{"formula": "H-terminated InN(0001) apart from the reaction site", "case": "reaction InCH3(g) + NH2* → NH(InH(CH3))* (insertion in a surface bond) at a surface In atom, H on 3 of every 4 surface atoms, including a neighbouring In, 1.30 nm² slab cell", "xc": "r2SCAN+rVV10", "remark": "not checked against measurements; the surface rearranged as it relaxed", "adsorption energy before reaction, E(adsorbed) − E(separated) [eV]": -2.64, "energy of the product relative to the separated reactants [eV]": -1.06}